Simulation summary

Q: What does DFT-r2SCAN give for SmCr4Al8 in I4/mmm?
A: The bulk elastic modulus is 97 GPa.

Q: What does diffusion Monte Carlo on cohesion (with LDA's fixed nodes) give for MgB12C2 in Imma, orthorhombic?
A: The DMC cohesive energy is 6.13 eV atom⁻¹.

Q: What does r²SCAN+rVV10 give for GaScTe3 in Cmc21, orthorhombic?
A: The density is 5.31 g/cm^3, the decomposition energy (negative if stable) is 19 meV atom⁻¹ and the cohesion energy is 3.85 eV atom⁻¹.

Q: What does DFT-r2SCAN give for Y2Ba3O5F2 in I4/mmm, tetragonal?
A: The atomic volume is 18.1 Å³ per atom.

Q: What does DFT-HSE06 give for Bi2AgF12 in P-1, triclinic?
A: The calculated direct gap Eg^dir is 2.72 eV and the calculated fundamental gap including spin–orbit effects is 2.65 eV.

Q: What does DFT-HSE06 give for UFeO4 in Pbcn, orthorhombic?
A: The calculated band gap Eg is 3.15 eV.

Task: estimate the DFT-HSE06 result for SnTl2S3 in Cmcm, orthorhombic.
Answer: calculated band gap Eg 1.56 eV
Measurements on SnTl2S3 (monoclinic, C2/m) find a band gap of 1.44 eV.

Q: What does DFT-HSE06 give for AcSb in Fm-3m?
A: The calculated direct gap Eg^dir is 0.63 eV.

Task: estimate the r²SCAN+U linear response result for murdochite-type MnNi6O8 (transition: Curie).
Answer: θCW (linear response) -304 K

Q: What does DFT-HSE06 give for Zn3K2F8 in C2/m, monoclinic?
A: The calculated direct gap Eg^dir is 6.89 eV.

Q: What does r²SCAN+U give for Ni5Na4O10 in P-1, triclinic?
A: The calculated direct gap Eg^dir is 0.74 eV.

Task: estimate the DFT-r2SCAN result for the (0001) face of Ti6O in P-31c, trigonal.
Answer: surface energy σ 2.13 J m⁻²

Task: estimate the DFT-r2SCAN result for Co4Fe3Si in P4/mmm, tetragonal.
Answer: net magnetization 1.96 Bohr magnetons per atom

Q: What does r²SCAN+rVV10 give for SnLa2S5 in Pbam, orthorhombic?
A: The shear modulus μ is 40 GPa and the elastic modulus is 104 GPa.

Task: estimate the DFT-r2SCAN result for Ti4MgN5 in Immm, orthorhombic.
Answer: bulk elastic modulus 268 GPa

Q: What does the RPA on formation and cohesion (on r²SCAN's orbitals) give for Cs2SiP2 in Ibam?
A: The energy of formation from the elements within the RPA is -0.62 eV atom⁻¹.

Q: What does DFT-HSE06 give for NaSbTeO6 in P-31c?
A: The calculated band gap Eg is 4.41 eV.

Q: What does r²SCAN+DMFT at 600 K with a fixed double counting, paramagnetic give for Ca2Pt2Ge in Fdd2?
A: The PM-state E_gap (DMFT) is 0.0 eV, the DMFT mass enhancement is 1.01, the DMFT Sommerfeld coefficient per mole of formula units is 3.5 mJ/(mol K²), the maximum root-mean-square z component of the instantaneous local moment in DMFT is 0.75 Bohr magnetons and the largest persistent on-site moment along one axis in the paramagnetic DMFT solution is 0.00 Bohr magnetons.

Task: estimate the an optimally tuned hybrid (PBE-based, with a spin-orbit correction) result for InNb3O9 in P21.
Answer: calculated Eg,dir − Eg,fund (OT hybrid functional) 0.12 eV

Q: What does DFT-r2SCAN give for Ti6ZnN4 in P63/mmc, hexagonal?
A: The net magnetization is 0.00 Bohr magnetons per atom.

Task: estimate the DFT-r2SCAN result for AlPd2Y in Fm-3m, cubic.
Answer: formation enthalpy -0.86 eV atom⁻¹

Q: What does r²SCAN+rVV10 give for the (101) face of Pb2RbF5 in I4/mcm, tetragonal?
A: The surface energy σ is 0.25 J m⁻².

Q: What does diffusion Monte Carlo on cohesion (with LDA's fixed nodes) give for Cs2Al2O(PO4)2 in P-1?
A: The DMC cohesive energy is 5.52 eV atom⁻¹.

Q: What does DFT-HSE06 give for alacranite (As8S9)?
A: The calculated direct gap Eg^dir is 2.40 eV.

Q: What does DFT-r2SCAN give for Na5Ca2AlP4O16 in Cc, monoclinic?
A: The bulk elastic modulus is 58 GPa.

Q: What does spin-polarised G0W0@HSE06 (with r²SCAN+U's spin-orbit coupling added) give for Co4SrO8 in C2/m, monoclinic?
A: The CBM spin splitting (G0W0+SOC, HSE06 starting point) is 0.00 eV, the G0W0(HSE06) quasiparticle gap including SOC is 2.06 eV and the energy of the lowest unoccupied d state above the CBM (G0W0 on HSE06, with SOC) is 0.00 eV.

Q: What does DFT-r2SCAN give for Mg3KRb2H9 in P63/mmc, hexagonal (remark: the crystal is unstable)?
A: The reaction energy for H2 evolution is 1.00 eV per molecule.

Task: estimate the r²SCAN+rVV10 result for Nb5S8 in P312.
Answer: density 4.98 g/cm^3, decomposition energy (negative if stable) 12 meV atom⁻¹, cohesion energy 5.83 eV atom⁻¹ and density of states at the Fermi level 0.28 per eV per atom

Q: What does r²SCAN+U give for Li5Fe3O8 in Cmc21 (remark: the magnetic order is undecided)?
A: The maximum local magnetic moment is 3.93 Bohr magnetons, the spontaneous magnetization is 0.00 T and the energy change from FM to the most stable non-FM ordering is -7 meV per magnetic atom.

Q: What does DFT-r2SCAN give for NiTa in R-3m, rhombohedral?
A: The bulk elastic modulus is 230 GPa.

Q: What does DFT-r2SCAN give for Pd15Cu4Cd in P4/mmm?
A: The density is 11.26 g/cm^3, the decomposition energy (negative if stable) is 8 meV atom⁻¹, the cohesion energy is 4.00 eV atom⁻¹ and the density of states at the Fermi level is 1.07 per eV per atom.

Q: What does r²SCAN+U give for Mn3Rb2O4 in C2/c, monoclinic?
A: The atomic volume is 16.5 Å³ per atom.